Q: What does r²SCAN give for HoCoGe (Pnma)?
A: The theoretical density is 9.47 g/cc and the density of states at the Fermi level is 0.83 per eV per atom.

Q: What does r²SCAN give for Cu3 P1 S1 Se3 (#8)?
A: The theoretical density is 5.21 g/cc, the E_compound − E_competing phases is 11 meV/atom and the E_coh is 3.44 eV atom⁻¹.

Task: estimate the GGA-PBEsol result for Y5Se7 (yttrium selenide) (#12).
Answer: cell volume per atom 25.1 Å³/atom

Q: What does r2SCAN+rVV10 give for As1 Br2 Na5 Se4 (#38)?
A: The magnetization M is 0.00 μB per atom.

Task: estimate the Boltzmann equation in r2SCAN+rVV10 result for ZrMoN2 (zirconium molybdenum nitride) (#194) (temperature: 300, grain: 20).
Answer: mean relative spectral width of the phonon modes at 300 K from Boltzmann transport theory at the r²SCAN level 0.62 % and ratio of coherence conductivity κ_c to total lattice thermal conductivity κ_L at 300 K (BTE with the r2SCAN functional) 0.52 %

Q: What does r2SCANh give for SrW2O6 (strontium tungsten oxide) (#12)?
A: The calculated min. direct gap is 2.45 eV, the bandgap calculated with spin–orbit coupling (SOC) is 2.39 eV, the theoretical density is 7.30 g/cc and the E_compound − E_competing phases is 59 meV/atom.

Q: What does r²SCAN give for orthorhombic lanthanum indate (#62)?
A: The band strength A of the most intense infrared absorption is 718 km/mol per formula unit, the volume-normalised total infrared band strength is 59.09 km/mol per Å³, the relative contribution of the strongest band to the total infrared intensity is 17 % and the highest zone-centre vibrational wavenumber excluding the longitudinal-optical (LO) shift is 611 1/cm.

Q: What does r²SCAN give for the (11-21) surface plane of intermetallic SrPd3Zn2 (#191)?
A: The E_surf is 1.19 J/m^2.

Task: estimate the strained cells' levels (r2SCAN, without spin-orbit coupling) result for chalcopyrite zinc silicon arsenide.
Answer: CBM deformation potential E_def 2.6 eV

Q: What does r²SCAN give for Hf3ZnO (hafnium zinc oxide) (#63)?
A: The E_form is -1.25 eV atom⁻¹.

Q: What does DD-r2SCANH with spin-orbit coupling give for beta-gallium oxide (#12)?
A: The lowest direct band-to-band transition energy minus band gap in DD-r2SCANH is 0.00 eV.

Q: What does r²SCAN give for Pb3TiO5 (lead titanium oxide) (#59)?
A: The static ε_r is 22.8.

Q: What does r²SCAN give for intermetallic Sr2Ag5Cd5 (#47)?
A: The lowest principal value of ρ_e-ph at 300 K from the r2SCAN functional is 9.31 micro-ohm cm.

Q: What does r2SCAN+U give for Gd3CuO6 (gadolinium copper oxide) (#2) (temperature: 300) (remark: without scattering by spins)?
A: The lattice thermal conductivity along the most conductive direction at 300 K (BTE, r2SCAN+U) is 4.18 W m⁻¹ K⁻¹, the average lattice thermal conductivity of the isotopically pure crystal at 300 K (BTE, r2SCAN+U) is 3.84 W m⁻¹ K⁻¹, the κ_ph,a (300 K, r2SCAN+U BTE) is 4.13 W m⁻¹ K⁻¹, the b-axis lattice thermal conductivity κ_l at T = 300 K from Boltzmann transport theory at the r²SCAN+U level is 4.04 W m⁻¹ K⁻¹ and the r²SCAN+U Boltzmann transport lattice thermal conductivity κ_lat along [001] at 300 K is 3.36 W m⁻¹ K⁻¹.

Task: estimate the r²SCAN result for Ba3Lu4O9 (barium lutetium oxide) (#146).
Answer: electronic contribution to the dielectric constant 4.01, lowest optical phonon frequency at Γ 34 1/cm, wavenumber of the highest vibrational mode at the Brillouin zone center with TO–LO splitting 685 1/cm and average frequency ω_avg of the polar lattice vibrations 51 1/cm

Task: estimate the r²SCAN result for intermetallic Pd5Al3 (#55).
Answer: G 54 GPa and E 146 GPa

Q: What does r²SCAN give for the (110) surface plane of Ge1 Lu2 O5 (#15)?
A: The E_surf is 1.11 J/m^2.

Task: estimate the r²SCAN result for ZrNiSi (zirconium nickel silicide) (#62).
Answer: spin polarization of the current (negative for minority spin) 0.00 %, smallest unscreened plasma frequency for any polarisation direction 1.03 eV, maximum plasma frequency over all directions 1.31 eV, ρλ 93.8 10⁻¹⁶ Ω m², resistivity × electron MFP, best axis 76.4 10⁻¹⁶ Ω m² and (ρλ)_max (worst axis) 126.5 10⁻¹⁶ Ω m²

Task: estimate the r2SCAN+rVV10 result for Sc4Sb3S (Cmmm).
Answer: cell volume per atom 23.3 Å³/atom

Task: estimate the r²SCAN result for intermetallic Hf2Sn (#62).
Answer: E_form -0.36 eV atom⁻¹

Task: estimate the harmonic phonons in HSE06 (with PBEsol+U's Born charges) result for copper metavanadate (#2).
Answer: average vibrational frequency calculated with the HSE06 hybrid functional 417 1/cm, HSE06 zero-point energy 77.5 meV/atom, wavenumber of the softest cell-doubling phonon with the HSE06 hybrid functional (negative when imaginary) 43 1/cm, HSE06 maximum phonon frequency ω_max 1073 1/cm, average force constant of oxygen (HSE06) 277 N/m and centroid of the O partial phonon DOS (HSE06) 457 1/cm

Task: estimate the r²SCAN result for intermetallic TaAu4 (#139).
Answer: magnetization M 0.00 μB per atom

Q: What does r2SCAN, from the optical spectrum give for Y4SnTe3 (yttrium tin telluride) (#65) (wavelength: 300, thickness: 10)?
A: The Drude plasma energy ħω_p is 4.44 eV.

Task: estimate the r2SCAN+rVV10 result for the (0001) surface of Rb12Au6O (R-3).
Answer: work function φ 1.95 eV

Q: What does TASK give for wurtzite lanthanum nitride?
A: The calculated E_g^dir − E_g (TASK) is 0.00 eV.

Task: estimate the r²SCAN result for chromium titanium aluminum carbide (#194).
Answer: cell volume per atom 11.1 Å³/atom

Q: What does r2SCAN's bands fitted to HSE06's (without spin-orbit coupling) give for HgBeSe2 (mercury beryllium selenide) (#122) (temperature: 600, bands: hse06, carriers: holes, doping: 19)?
A: The electronic gap of the bands employed (HSE06 hybrid functional) is 1.86 eV.

Task: estimate the derived from Berry phases for the Born charges (r2SCAN+U) result for MnNbCl6 (R-3).
Answer: max. principal BEC of Nb 5.16 e

Q: What does AMSET without the carriers' screening of phonons (r2SCAN's bands fitted to HSE06's, with spin-orbit coupling) give for ordered MgTe0.25Se0.75 (#160)?
A: The μ_e (AMSET, 900 K) is 37 cm2/V·s, the (S²σ)_max (n-type, T = 900 K, AMSET) is 3.9 μW/(cm K²), the n-type Seebeck coefficient S (10¹⁹ cm⁻³, 900 K, AMSET) is -245 μV/K, the ZT at optimal n-type doping (T = 900 K, assumed κ_L) is 0.28, the AMSET electron mobility along the second-best axis at 900 K is 38 cm2/V·s and the Fröhlich scattering rate for electrons in the pristine material at 900 K is 191.4 per ps.

Q: What does r2SCAN+rVV10 give for Hf4TaN4 (hafnium tantalum nitride) (#87)?
A: The magnetization M is 0.00 μB per atom.

Task: estimate the phonons alone in PBEsol, with the spins held in order, at 300 K result for Fe5B2 (iron boride) (#65).
Answer: phonon-limited electrical resistivity at 300 K 16.92 micro-ohm cm and phonon-limited electron mean free path at 300 K 8.3 nm

Q: What does r²SCAN give for HgSnS3 (mercury tin sulfide) (#11)?
A: The r2SCAN electronic dielectric constant is 7.64.